| Crystal | Space group | System | Functional | Remark | Result |
|---|---|---|---|---|---|
| Ag1 Mn1 Sn1 Te3 | P2₁/m | (010)-oriented surface, film thickness 8.1 Å | GGA-PBEsol | - | mean nearest-neighbour distance 2.699 Å; film thickness t from the outermost nuclear positions 6.662 Å; smallest interatomic separation 2.576 Å |
| Ir1 Rh3 | I4/mmm | (100)-oriented surface, film thickness 9.5 Å | LDA | doubtful: it includes the strain energy of another functional's geometry | surface energy σ 3.16 J m⁻² |
| Sr2FeReO6 | I4/m | (100) surface, 8.3 Å film | HSE | doubtful: this k-mesh is coarse for a metal | ionization potential 4.47 eV |
| RbKMnF6 | F-43m | neutral K vacancy, 36-atom cell | TASK | - | total magnetic moment per cell 11 μ_B; largest local magnetic moment (spin contribution) 2.782 μ_B |
| Cr1 K1 Se1 Te1 | R3m | neutral chromium monovacancy (VCr), 28-atom host supercell | r²SCAN | doubtful: the moment doesn't fit the electron count, so bands are partly filled on this k-mesh | total magnetic moment per cell 15.44 μ_B; largest local magnetic moment (spin contribution) 3.113 μ_B |
| N1 Nb3 Si1 | Cmcm | (110)-oriented surface, film thickness 6.3 Å | r2SCAN+rVV10+SOC | doubtful: it includes the strain energy of another functional's geometry | surface energy σ 2.70 J m⁻² |
| O12 Sr3 Ta4 | Im3̄ | - | HSE | doubtful | average DOS within approximately ±0.4 eV of the Fermi level 0.140 states/eV per atom |
| Bi1 O6 Sc1 Zn2 | R3 | copper on the zinc site (CuZn) (site 2 of 2), site fraction 1/8 | r²SCAN | - | lattice constant a 5.316 Å; cell length c 14.27 Å; avg. dopant–NN distance (3 neighbors) 2.035 Å; relative change in mean atomic volume -0.170 % |
| Bi2 I2 S1 Se1 | Pm | two-dimensional crystal, 3 monolayers | r2SCAN+rVV10 | - | hole effective mass (harmonic mean over directions) 1.148 m_e |
| S4 Sb1 Sc4 | C2/m | - | HSE | - | volume 21.6 Å³/atom |
| Al1 In4 N3 P2 | R3m | (112̄0)-oriented surface, film thickness 3.7 Å | HSE | doubtful: it includes the strain energy of another functional's geometry | surface energy σ 0.33 J m⁻² |
| Mo1 Se1 Te3 W1 | - | neutral molybdenum antisite on the tungsten site (MoW) in a sheet, 36-atom host supercell | rMS-RPBEl | doubtful | ionization potential 4.96 eV |